Computed values

WPdPt (Imm2) by r2SCAN -> bulk modulus K 289 GPa
Ra2NpS4 (Pbam) by r2SCAN+rVV10 -> mean net atomic charge of Ra from Bader analysis 1.51 e, mean net atomic charge of Np from Bader analysis 2.08 e, mean net atomic charge of S from Bader analysis -1.27 e
MgHf2Ga2 (P4/mbm) by r2SCAN -> ε_2^inter(0.5 eV) 34, ε_2^inter(0.75 eV) 39, ε_2^inter(1 eV) 37, ε_2^inter(1.25 eV) 33, ε_2^inter(1.5 eV) 29, ε_2^inter(2 eV) 25
Dy4B6O15 (C2/c) by HSE06 (remark: 4f levels left out) -> computed electronic band gap 7.21 eV
C13H10Br2FNO (P-1) by r2SCAN+rVV10 -> effective mass of holes at 10° to the c-axis 10 m0, hole effective mass along a direction 18° from [110] 16 m0
Mg3Ni6Si5 (Pmmn, #59) by r2SCAN -> unscreened Drude plasma frequency ħω_p 3.67 eV, smallest principal Drude plasma energy ħω_p 2.85 eV, energy of the lowest plasmon mode 18.45 eV, −Re(ε)/Im(ε) at a wavelength of 633 nm 0.17, percentage of solar radiation absorbed by an opaque slab 39 %, daylight transmittance of a 10 nm film 31 %
Cs2Zn3Te4 (Ibam, #72) by r2SCAN+rVV10 -> occupation n_5p per Cs atom 6.0, occupied Cs 5p band centre relative to the VBM -8.53 eV, occupation n_3d per Zn atom 10, occupied Zn 3d band centre relative to the VBM -6.56 eV, occupation n_5s per Te atom 1.9, occupied Te 5s band centre relative to the VBM -10.48 eV
KAlSn2F8 (P-1) by r2SCAN -> m*_DOS (electrons) 2.2 m0, conduction-band effective DOS at room temperature 8.1e+19 per cm³, energy separation between the two lowest conduction bands 0.40 eV, hole mass 1.9 m0, valence band DOS mass 3.7 m0, effective density of states at the valence band edge at room temperature 1.8e+20 per cm³